Crystal  Space group  System  Functional  Result
Pb4SSe2Te  R3m, #160  R3m order with 30% unlike pairs  HSE  calculated density 7.970 g/cc; mean nearest-neighbour (NN) spacing 3.075 Å; a-axis length 4.386 Å; c-axis length 86.00 Å
Zr3TiC2Ga2  P3m1, #156  -  SOGGA11  DOS near E_F (about ±0.2 eV) 0.349 states/eV per atom